Simulation summary

At the ωB97M-V/SMD//B3LYP-D4 level, the first transition state in the aqueous cleavage of the Mo-O bond of MoO2(OH)-OMoO2OH (a cluster model of MoO3) by F⁻ (6 further explicit waters, etchant at 1 mol/L, a path on which the metal first binds the new group; at this point: Mo-F forms and H transfer) shows a Wiberg bond order (WBO) of the molybdenum–oxygen bond to the leaving group of 0.78, an intrinsic atomic orbital partial charge on the central molybdenum atom of 1.94 e, an intrinsic atomic orbital (IAO) charge of the departing oxygen of -0.83 e and a Mo-F Wiberg bond order (forming bond) of 0.14.
At the ωB97M-V/SMD//B3LYP-D4 level, the transition state in the aqueous cleavage of the Mo-O bond of MoO2(OH)-OMoO2OH (a cluster model of MoO3) by water (no further explicit waters, etchant at 1 mol/L, hydrolysis; at this point: Mo-O breaks) shows a Wiberg bond order (WBO) of the molybdenum–oxygen bond to the leaving group of 0.03, an intrinsic atomic orbital partial charge on the central molybdenum atom of 1.95 e and an intrinsic atomic orbital (IAO) charge of the departing oxygen of -0.78 e.